Calculated properties

Compound & Symmetry & Theory & Result \\
\hline
K$_3$Ag$_2$PuBr$_9$ & C2/m, monoclinic & r²SCAN+U & resistivity times mean free path along worst axis 294 ×10⁻¹⁶ Ω m²; spin polarisation of current 95 % \\
ScMnCu$_4$In$_2$ & P4/mmm, tetragonal & r2SCAN & resistivity times mean free path along worst axis 16.7 ×10⁻¹⁶ Ω m²; spin polarisation of current 2 % \\
LaRuGe & I4/mmm, tetragonal & r2SCAN & resistivity times mean free path along worst axis 51.4 ×10⁻¹⁶ Ω m² \\
MnFeNi$_6$ & P4/mmm, tetragonal & r2SCAN & resistivity times mean free path along worst axis 10.3 ×10⁻¹⁶ Ω m²; spin polarisation of current 67 % \\
Sr$_2$Pt$_4$P$_3$ & I$\bar{4}$m2, tetragonal & r2SCAN & resistivity times mean free path along worst axis 66.2 ×10⁻¹⁶ Ω m² \\
Y$_4$AlSi$_3$ & Pmm2, orthorhombic & r2SCAN & resistivity times mean free path along worst axis 68.2 ×10⁻¹⁶ Ω m² \\
Sc4Ir3Zn & I4/mmm & r2SCAN & resistivity times mean free path along worst axis 19.6 ×10⁻¹⁶ Ω m² \\
Nd$_2$AlGe$_6$ & C2/m, monoclinic & r2SCAN & resistivity times mean free path along worst axis 67.3 ×10⁻¹⁶ Ω m² \\
ZrFe2BC & Cmcm & r2SCAN & resistivity times mean free path along worst axis 36.3 ×10⁻¹⁶ Ω m² \\
Sc$_2$Cu$_4$Ga$_3$Al & P$\bar{4}$m2, tetragonal & r2SCAN & resistivity times mean free path along worst axis 12.2 ×10⁻¹⁶ Ω m² \\
Sr$_2$IrGe$_2$ & C2/m, monoclinic & r2SCAN & resistivity times mean free path along worst axis 61.6 ×10⁻¹⁶ Ω m² \\
Ni2PtBi6 & P-31m & r²SCAN+rVV10 & resistivity times mean free path along worst axis 22.0 ×10⁻¹⁶ Ω m² \\
Y$_2$Ir & Pnma, orthorhombic & r2SCAN & resistivity times mean free path along worst axis 35.1 ×10⁻¹⁶ Ω m² \\
ZrAg$_4$ & Pnma, orthorhombic & r2SCAN & resistivity times mean free path along worst axis 24.2 ×10⁻¹⁶ Ω m² \\
TiNb$_2$Sb & Ama2, orthorhombic & r2SCAN & resistivity times mean free path along worst axis 13.8 ×10⁻¹⁶ Ω m² \\
Ca5Ag4 & P21/c & r2SCAN & resistivity times mean free path along worst axis 25.1 ×10⁻¹⁶ Ω m² \\